Compound	Space group	Case	Method	Remark	Result
V2W3C2N3	P-6m2	-	MACE-MPA-0 (machine-learned potential)	-	elastic constant C44 104.4 GPa; Poisson's ratio (Hill average) 0.340; longitudinal speed of sound in a polycrystal 6.827 km/s; transverse speed of sound in a polycrystal 3.358 km/s; elastic Debye temperature 528.4 K
Ba2CaTa2O8	R-3m	-	DFT (PBEsol)	-	mean electronic relative permittivity 3.765; long-wavelength refractive index (mean over directions) 1.940; birefringence (extraordinary less ordinary index) 0.062
AgAuIn2	No. 123	at 10 GPa	HSE12	-	lowest optical phonon at the zone centre (negative if imaginary) 71.91 cm⁻¹
PbMgSSe	P-4m2	-	HISS+SOC	-	calculated band gap 1.28 eV
CsRb3Au2Bi2	No. 6	-	mBEEF	-	hole mass (harmonic mean over directions) 1.435 m_e
Sc3PdGa5	No. 189	-	DFT-LDA	-	volume 16.6 Å³/atom
MgLa2SiO6	No. 148	-	EV93	-	mean electronic relative permittivity 4.642; long-wavelength refractive index (mean over directions) 2.155; birefringence (extraordinary less ordinary index) -0.017
Ba2N	P4/nmm	on the lattice of Ba2O	r2SCAN meta-GGA	-	lowest optical phonon at the zone centre (negative if imaginary) 16.97 cm⁻¹
Sc3In3AlN7	No. 160	-	LAK	-	hole mass (harmonic mean over directions) 0.564 m_e
NiPtGeO6	No. 8	-	r2SCAN+rVV10	-	calculated band gap 1.06 eV
CaCd2Sb2	No. 164	-	HSE06 hybrid DFT	-	calculated band gap 0.76 eV
Ca2AuP	No. 225	on the lattice of Ba2AuP	B1WC	-	calculated band gap 0.57 eV
Li4Rh4PbSi3	I4mm	-	r2SCAN meta-GGA	without LO-TO splitting	highest zone-center phonon frequency 425 cm-1
In5N4P	No. 160	-1.5% uniaxial strain along [0001]	PET-OMat-S (machine-learned potential)	without LO-TO splitting	highest zone-center phonon frequency 541 cm-1
LaAlTa2O8	No. 44	-	CAM-B3LYP	-	calculated band gap 7.62 eV
TaMoS3Te	P3m1	-	rVV10	doubtful: two programs disagree under rVV10	net magnetic moment 0.11 μB/atom